We ran PBEsol on rescaled r2SCAN geometries on I trapped at a vacancy of Al in trinickel aluminide (Ni₃Al) (#221) (I coordinated by 12 Ni) (remark: not checked against measurements; run without spin, though r2SCAN would give the crystal moments; the lowest interstitial has a host atom off its site, which may take a high barrier to reach; in the undisturbed crystal it would dissolve less, bind to vacancies much more strongly and perhaps move faster; the small cell strains the interstitial, raising its energy) and found that its binding energy of interstitial iodine to the vacancy excluding ZPE (positive for attraction) is 6.71 eV and its I–vacancy binding energy (relative to interstitial I, positive for attraction, with r2SCAN ZPE correction) is 6.71 eV.